Simulation summary

HSE06 ΔSCF on r2SCAN+rVV10 geometries run on amorphous SiO2 with 4.1 Si-CH3 per nm², O atom (in C5H2F6O2; bonded to C, and to Si of the surface; accepting an H bond from O) of reacted hexafluoroacetylacetone (enol) (turned into C6H5F6O2 (with CH3 from the slab, on Si)), coverage 0.69 per nm² (remark: its lab check passed, but had no case like this; one small patch, and a learned potential made the glass; other products may be lower) finished: oxygen 1s ionisation energy referred to the adsorbate-free surface's vacuum level after calibration against a single measured line = 537.76 eV, O 1s relative binding energy (substrate line set to zero) = 0.48 eV
HSE06 ΔSCF on r2SCAN+rVV10 geometries run on hydroxylated monoclinic HfO2(-111), with 2.3 terminal OH and 2.3 bridging OH per nm², surface O atom (bonded to H and Hf, and to Al of the adsorbate; 0.1 Å above the adsorbate-free surface's top heavy atom) beside the adsorbed product of the step O-H* + AlEt3 → O-AlEt2* + C2H6, coverage 0.76 per nm² (remark: its lab check passed, but had no case like this; the product may have lower forms) finished: oxygen 1s ionisation energy referred to the adsorbate-free surface's vacuum level after calibration against a single measured line = 537.07 eV, O 1s relative binding energy (substrate line set to zero) = 1.87 eV